First-principles data

compound	system	functional	Lu–Cl distance (center to ligand) [Å]	θ_Cl-Lu-Cl [deg]
gaseous LuCl2⁻	singlet, anion of: lutetium dichloride	ωB97X-D3(BJ)	2.474	175